PBEsol gives Fe2PdAl3 [P-3m1, #164] a polycrystalline longitudinal sound velocity of 7.088 km s⁻¹, a v_t (polycrystal) of 4.125 km s⁻¹ and a Debye temperature (elastic) of 591.5 K.
PBEsol gives Sr2Ag3AuAl6 [P-6m2, #187] a polycrystalline longitudinal sound velocity of 4.890 km s⁻¹, a v_t (polycrystal) of 2.831 km s⁻¹ and a Debye temperature (elastic) of 346.4 K.
PET-OMAD-S (machine-learned potential) predicts that Hf3WC4 [Pm-3m, #221] has a polycrystalline longitudinal sound velocity of 5.931 km s⁻¹, a v_t (polycrystal) of 3.518 km s⁻¹ and a Debye temperature (elastic) of 512.3 K.
PET-OMAD-S (machine-learned potential) predicts that antifluorite Na2O has a polycrystalline longitudinal sound velocity of 6.061 km s⁻¹, a v_t (polycrystal) of 3.512 km s⁻¹ and a Debye temperature (elastic) of 479.4 K.
PBEsol gives Cd2MgZn3S2Se4 [P1, #1] a polycrystalline longitudinal sound velocity of 4.308 km s⁻¹, a v_t (polycrystal) of 2.127 km s⁻¹ and a Debye temperature (elastic) of 247.7 K.
HISS gives MgTiIrRh [F-43m, #216] a polycrystalline longitudinal sound velocity of 6.079 km s⁻¹, a v_t (polycrystal) of 3.553 km s⁻¹ and a Debye temperature (elastic) of 484.5 K.
PBEsol gives TiMoN [Imma, #74] a polycrystalline longitudinal sound velocity of 7.182 km s⁻¹, a v_t (polycrystal) of 3.896 km s⁻¹ and a Debye temperature (elastic) of 568.8 K.
PBEsol gives Be2Zn3CdTe6 [P1, #1] a polycrystalline longitudinal sound velocity of 3.897 km s⁻¹, a v_t (polycrystal) of 2.142 km s⁻¹ and a Debye temperature (elastic) of 237.9 K.
PET-MAD-S 1.6 (machine-learned potential) predicts that TiAgCu4 [F-43m] has a polycrystalline longitudinal sound velocity of 5.022 km s⁻¹, a v_t (polycrystal) of 2.730 km s⁻¹ and a Debye temperature (elastic) of 384.7 K.
PBEsol gives Cu2NiPbO4 [P2/m, #10] (remark: not the ground state) a polycrystalline longitudinal sound velocity of 4.778 km s⁻¹, a v_t (polycrystal) of 2.143 km s⁻¹ and a Debye temperature (elastic) of 306.7 K.
PBEsol predicts that Y2AlSi3 [Imm2] has a polycrystalline longitudinal sound velocity of 5.879 km s⁻¹, a v_t (polycrystal) of 3.076 km s⁻¹ and a Debye temperature (elastic) of 381.8 K.
PBEsol gives Cu2HgBr2ClI [P1, #1] a polycrystalline longitudinal sound velocity of 2.323 km s⁻¹, a v_t (polycrystal) of 1.188 km s⁻¹ and a Debye temperature (elastic) of 131.5 K.
PBEsol gives GeMoO4 [I4_1md, #109] a polycrystalline longitudinal sound velocity of 7.759 km s⁻¹, a v_t (polycrystal) of 4.225 km s⁻¹ and a Debye temperature (elastic) of 643.2 K.
PET-OMAD-S+D3(BJ) (machine-learned potential) gives YPdP [F-43m, #216] a polycrystalline longitudinal sound velocity of 5.146 km s⁻¹, a v_t (polycrystal) of 2.508 km s⁻¹ and a Debye temperature (elastic) of 314.3 K.
PET-OMat-S (machine-learned potential) gives L12 TiNi3 [Pm-3m, #221] a polycrystalline longitudinal sound velocity of 6.307 km s⁻¹, a v_t (polycrystal) of 3.405 km s⁻¹ and a Debye temperature (elastic) of 499.0 K.
HSEsol predicts that MnCo2In [Fm-3m, #225] (remark: doubtful) has a polycrystalline longitudinal sound velocity of 4.819 km s⁻¹, a v_t (polycrystal) of 2.806 km s⁻¹ and a Debye temperature (elastic) of 378.6 K.
PBEsol gives Y3ZnAlIn [I4/mmm, #139] a polycrystalline longitudinal sound velocity of 4.602 km s⁻¹, a v_t (polycrystal) of 2.613 km s⁻¹ and a Debye temperature (elastic) of 302.5 K.
MACE-MPA-0 (machine-learned potential) gives MgGd3O [Pm-3m, #221] (remark: not the ground state) a polycrystalline longitudinal sound velocity of 4.036 km s⁻¹, a v_t (polycrystal) of 2.215 km s⁻¹ and a Debye temperature (elastic) of 256.6 K.
PBEsol gives Li2CuSbS4 [I-4, #82] a polycrystalline longitudinal sound velocity of 4.396 km s⁻¹, a v_t (polycrystal) of 2.264 km s⁻¹ and a Debye temperature (elastic) of 275.8 K.
PET-OMAD-S (machine-learned potential) gives InAl2GaAs2Sb2 [Pm, #6] a polycrystalline longitudinal sound velocity of 4.318 km s⁻¹, a v_t (polycrystal) of 2.360 km s⁻¹ and a Debye temperature (elastic) of 260.9 K.
PET-MAD-S 1.6 (machine-learned potential) gives Ti4BN3 [Pm-3m, #221] a polycrystalline longitudinal sound velocity of 9.763 km s⁻¹, a v_t (polycrystal) of 5.861 km s⁻¹ and a Debye temperature (elastic) of 897.3 K.
PET-OMAD-S (machine-learned potential) predicts that Hf3TaN [Pm-3m, #221] has a polycrystalline longitudinal sound velocity of 4.247 km s⁻¹, a v_t (polycrystal) of 2.284 km s⁻¹ and a Debye temperature (elastic) of 294.6 K.
PBEsol gives In3P2As [C2/m, #12] a polycrystalline longitudinal sound velocity of 4.347 km s⁻¹, a v_t (polycrystal) of 2.401 km s⁻¹ and a Debye temperature (elastic) of 267.1 K.
PET-OMat-S (machine-learned potential) gives ScCo4Zn [F-43m, #216] a polycrystalline longitudinal sound velocity of 5.137 km s⁻¹, a v_t (polycrystal) of 2.560 km s⁻¹ and a Debye temperature (elastic) of 364.1 K.